Calculated properties

[r2SCAN+rVV10] bare Si(100), with buckled dimers (p(2×2)), etch step CH2F2(g) → CH2F (on 1 Si) + F (on 1 Si) (CH2F2 breaking its C-F bond), 1.18 nm² cell: change in the cell's outward dipole (at the transition state, from the surface before the step) = 0.20 e Å, Hirshfeld charge of the reacting C atom (at the transition state) = 0.17 e, Hirshfeld charge of the reacting F atom (at the transition state) = -0.08 e, change in the cell's outward dipole (with the products adsorbed, from the surface before the step) = -0.06 e Å